Computed values

crystal	system	theory	remark	result
gas-phase dissociative ionization e⁻ + Si(OH)(OtBu)3 → Si(OtBu)3 + OH⁺ + 2 e⁻	-	ωB97M-V//ωB97X-D3(BJ)	not checked against measurements	thermochemical threshold energy at 0 K 18.97 eV
pseudomorphic Co on Ir(110)	-	GGA-PBEsol	the same calculation in r2SCAN+rVV10 missed its lab check on wetting; two layers have merged into one denser, buckled layer	energy per atom to add monolayer 3 from the unstrained bulk metal -0.14 eV
the gas-phase protolysis SiH2Cl2 + HCl → SiHCl3 + H2	-	ωB97X-D3(BJ)	-	Si-H distance (reacting bond in the first reactant) 1.47 Å; Si-H Mayer bond order (reacting bond in the first reactant) 0.94; Hirshfeld charge on the Si in the first reactant 0.35 e; H-Cl distance (reacting bond in the second reactant) 1.28 Å; H-Cl Mayer bond order (reacting bond in the second reactant) 0.99
wurtzite-type ZnO(10-10), clean surface	reaction ZnCl2* + PMe3(g) → ZnCl2(PMe3)* at a top Zn atom (originally bonded to 3 O), surface unit cell of 1.34 nm²	rev-vdW-DF2//r2SCAN+rVV10	not checked against measurements; a state may be metastable	reaction energy of the ligand's uptake -1.34 eV
bare Si(100), with buckled dimers (p(2×2)) versus amorphous Al2O3 with 7.2 OH per nm²	initial uptake of AsH3 with no inhibitor, precursor at 10 Pa	transition-state theory on r2SCAN+rVV10 (no better than guessing on published processes)	this method missed its lab check on sticking probabilities; first steps on ideal surfaces, not a film's selectivity; one patch of a glass that a learned potential made; the limits are for a further step that takes 1 s or no time; the slab has a lower form; this approach missed its lab check on selectivity; uptake on Al2O3 may be too low	lower limit of log10 of the uptake rate on bare Si over that on Al2O3 (400 °C) 9.3; lower limit of log10 of the uptake rate on bare Si over that on Al2O3 (500 °C) 7.5; lower limit of log10 of the uptake rate on bare Si over that on Al2O3 (600 °C) 5.2; upper limit of log10 of the uptake rate on bare Si over that on Al2O3 (400 °C) 16.5; upper limit of log10 of the uptake rate on bare Si over that on Al2O3 (500 °C) 15.5; upper limit of log10 of the uptake rate on bare Si over that on Al2O3 (600 °C) 16.1
amorphous In-Zn-O with In:Zn = 1:3	In atom (bonded to 5 O at 2.01 to 2.27 Å), pristine, quenched model 1	LAK on r2SCAN geometries	such values missed their lab check, which had only other elements; a learned potential made the glass	quadrupole coupling C_Q of ¹¹⁵In -250 MHz
Ga2O3 with an amorphous structure	O atom (neighbours Ga at 1.78 Å (which has 4 O), Ga at 1.89 Å (4 O), Ga at 1.91 Å (4 O); 2.06 Å from the defect) at an O vacancy (charge +1; the missing O was bonded to 3 Ga; nearest metals Ga at 1.7 Å, Ga at 1.7 Å, Ga at 2.5 Å, Ga at 3.1 Å and Ga at 3.1 Å)	r²SCAN	a learned potential made the glass; this form is never the stable one in HSE06	net s spin on the atom (in its PAW sphere) 0.007 electrons; net p spin on the atom (in its PAW sphere) 0.048 electrons
Ag in the Σ = 5 (310) symmetric tilt boundary of fcc Rh, tilt axis [001]	substitutional at Rh site, 4.38 solute atoms/nm²	PBEsol + Landauer transport	the same calculation in r2SCAN missed its lab check on pure metals' clean boundaries; the solute changed the boundary's structure; may not be converged	specific resistance added to the clean boundary's 0.064 fΩ m²; specific resistance 0.607 fΩ m²; mean electron reflection probability 58.8 %; Landauer conductance per area 0.9682 ×10¹⁵ S/m²